Simulation summary

| formula | symmetry | method | remark | result |
|---|---|---|---|---|
| V4Au2C2N | P-3m1 | r2SCAN meta-GGA | the magnetic order is undecided | maximum local magnetic moment 0.34 μ_B; J_s 0.00 T; Fermi-level spin polarization magnitude 0.00 %; energy of the lowest non-ferromagnetic order relative to the ferromagnetic state -2 meV per magnetic atom |
| Han blue | P4/ncc | r2SCAN+U | the magnetic order is undecided | maximum local magnetic moment 0.74 μ_B; J_s 0.05 T; energy of the lowest non-ferromagnetic order relative to the ferromagnetic state 0.0 meV per magnetic atom |
| Ta2Nb3Te4 | C2/m | r2SCAN meta-GGA | - | maximum local magnetic moment 0.30 μ_B; J_s 0.00 T; Fermi-level spin polarization magnitude 0.00 %; energy of the lowest non-ferromagnetic order relative to the ferromagnetic state -7 meV per magnetic atom |
| LiCuO2 | R-3m | r2SCAN+U+rVV10 | - | maximum local magnetic moment 0.99 μ_B; J_s 0.00 T; energy of the lowest non-ferromagnetic order relative to the ferromagnetic state -12 meV per magnetic atom |
| CoTaTe2 | Pmna | r2SCAN+rVV10 | - | maximum local magnetic moment 1.05 μ_B; J_s 0.00 T; Fermi-level spin polarization magnitude 0.00 %; energy of the lowest non-ferromagnetic order relative to the ferromagnetic state -5 meV per magnetic atom |
| Sr2Fe3CuAs4 | P42/mcm | r2SCAN meta-GGA | the magnetic order is undecided | maximum local magnetic moment 2.99 μ_B; J_s 0.00 T; Fermi-level spin polarization magnitude 0.00 %; energy of the lowest non-ferromagnetic order relative to the ferromagnetic state -222 meV per magnetic atom |
| Y5Pd2Au | P4/ncc | r2SCAN meta-GGA | - | maximum local magnetic moment 0.06 μ_B; J_s 0.05 T; Fermi-level spin polarization magnitude 6 %; energy of the lowest non-ferromagnetic order relative to the ferromagnetic state 8 meV per magnetic atom |
| GdHf16Ta(CN2)9N18 | P3 | r2SCAN meta-GGA | the magnetic order is undecided | maximum local magnetic moment 6.84 μ_B; J_s 0.10 T; energy of the lowest non-ferromagnetic order relative to the ferromagnetic state 0.0 meV per magnetic atom |
| Mn4Al7 | I4/mmm | r2SCAN meta-GGA | - | maximum local magnetic moment 3.12 μ_B; J_s 0.00 T; Fermi-level spin polarization magnitude 0.00 %; energy of the lowest non-ferromagnetic order relative to the ferromagnetic state -35 meV per magnetic atom |
| Ag2GaCrSe4 | C2 | r2SCAN+rVV10 | - | maximum local magnetic moment 2.89 μ_B; J_s 0.18 T; Fermi-level spin polarization magnitude 100 %; energy of the lowest non-ferromagnetic order relative to the ferromagnetic state 19 meV per magnetic atom |
| V2W3O12 | Pbcn | r2SCAN meta-GGA | the magnetic order is undecided | maximum local magnetic moment 1.45 μ_B; J_s 0.16 T |
| Eu4MgC3P2 | Pnma | r2SCAN meta-GGA | - | maximum local magnetic moment 6.71 μ_B; J_s 1.66 T; Fermi-level spin polarization magnitude 100 %; energy of the lowest non-ferromagnetic order relative to the ferromagnetic state 14 meV per magnetic atom |
| osmium(III) bromide | P63/mcm | r2SCAN+D3 | the magnetic order is undecided | maximum local magnetic moment 0.11 μ_B; J_s 0.02 T; Fermi-level spin polarization magnitude 35 %; energy of the lowest non-ferromagnetic order relative to the ferromagnetic state 2 meV per magnetic atom |
| PuGa3 | P63/mmc | r2SCAN meta-GGA | - | maximum local magnetic moment 5.00 μ_B; J_s 0.00 T; Fermi-level spin polarization magnitude 0.00 %; energy of the lowest non-ferromagnetic order relative to the ferromagnetic state -63 meV per magnetic atom |
| Pb2Y4N3 | P-3m1 | r2SCAN meta-GGA | the magnetic order is undecided | maximum local magnetic moment 0.05 μ_B; J_s 0.05 T; Fermi-level spin polarization magnitude 9 % |
| Ru2MnIn | I4/mmm | r2SCAN meta-GGA | the magnetic order is undecided | maximum local magnetic moment 3.33 μ_B; J_s 0.65 T; Fermi-level spin polarization magnitude 33 %; energy of the lowest non-ferromagnetic order relative to the ferromagnetic state 3.6 meV per magnetic atom |
| Co9Ga8Sb2 | P-1 | r2SCAN meta-GGA | - | maximum local magnetic moment 0.96 μ_B; J_s 0.28 T; Fermi-level spin polarization magnitude 16 %; energy of the lowest non-ferromagnetic order relative to the ferromagnetic state 7 meV per magnetic atom |
| lanthanum metal | P63/mmc | r2SCAN+rVV10 | - | maximum local magnetic moment 0.18 μ_B; J_s 0.00 T; Fermi-level spin polarization magnitude 0.00 %; energy of the lowest non-ferromagnetic order relative to the ferromagnetic state -33 meV per magnetic atom |
| NiHfW3O12 | R-3 | HSE06 hybrid DFT | the magnetic order is undecided | maximum local magnetic moment 1.75 μ_B; J_s 0.07 T; energy of the lowest non-ferromagnetic order relative to the ferromagnetic state 0.0 meV per magnetic atom |
| V7(BO3)8 | R-3 | r2SCAN+U | - | maximum local magnetic moment 1.59 μ_B; J_s 0.36 T; energy of the lowest non-ferromagnetic order relative to the ferromagnetic state 3 meV per magnetic atom |
| AlMoO5 | C2/c | r2SCAN+U | - | maximum local magnetic moment 0.73 μ_B; J_s 0.00 T; energy of the lowest non-ferromagnetic order relative to the ferromagnetic state -2 meV per magnetic atom |
| Y8WMo7O24 | P1 | r2SCAN+U | - | maximum local magnetic moment 1.67 μ_B; J_s 0.00 T; energy of the lowest non-ferromagnetic order relative to the ferromagnetic state -62 meV per magnetic atom |
| Sc7HfAg4Ga4 | P-43m | r2SCAN meta-GGA | - | maximum local magnetic moment 0.43 μ_B; J_s 0.06 T; Fermi-level spin polarization magnitude 13 % |
| Ni5Pt3 | P4/mmm | r2SCAN meta-GGA | - | maximum local magnetic moment 0.93 μ_B; J_s 0.60 T; Fermi-level spin polarization magnitude 72 %; energy of the lowest non-ferromagnetic order relative to the ferromagnetic state 72 meV per magnetic atom |
| FeAuSe2 | Pna21 | r2SCAN meta-GGA | - | maximum local magnetic moment 3.44 μ_B; J_s 0.00 T; energy of the lowest non-ferromagnetic order relative to the ferromagnetic state -459 meV per magnetic atom |
| Mn2FeVN4 | P4/mmm | r2SCAN meta-GGA | - | maximum local magnetic moment 3.27 μ_B; J_s 0.31 T; Fermi-level spin polarization magnitude 43 %; energy of the lowest non-ferromagnetic order relative to the ferromagnetic state -100 meV per magnetic atom |
| TaFeB | P-62m | r2SCAN meta-GGA | - | maximum local magnetic moment 1.64 μ_B; J_s 0.12 T; Fermi-level spin polarization magnitude 28 %; energy of the lowest non-ferromagnetic order relative to the ferromagnetic state -107.4 meV per magnetic atom |
| ZnIn15O24 | R-3 | r2SCAN meta-GGA | the magnetic order is undecided | maximum local magnetic moment 0.15 μ_B; J_s 0.02 T; energy of the lowest non-ferromagnetic order relative to the ferromagnetic state 0.0 meV per magnetic atom |
| GdAs23Te12Se24 | Cm | r2SCAN+rVV10 | the magnetic order is undecided | maximum local magnetic moment 7.01 μ_B; J_s 0.05 T; energy of the lowest non-ferromagnetic order relative to the ferromagnetic state 0.0 meV per magnetic atom |
| Mn3TiN4 | I4/mmm | r2SCAN meta-GGA | - | maximum local magnetic moment 3.43 μ_B; J_s 0.00 T; Fermi-level spin polarization magnitude 0.00 %; energy of the lowest non-ferromagnetic order relative to the ferromagnetic state -49 meV per magnetic atom |
| Cs2MnReN4 | Cmc21 | r2SCAN meta-GGA | - | maximum local magnetic moment 2.93 μ_B; J_s 0.00 T; energy of the lowest non-ferromagnetic order relative to the ferromagnetic state -24 meV per magnetic atom |
| nickelic oxide | R-3 | r2SCAN+U | - | maximum local magnetic moment 1.55 μ_B; J_s 0.51 T; energy of the lowest non-ferromagnetic order relative to the ferromagnetic state 4 meV per magnetic atom |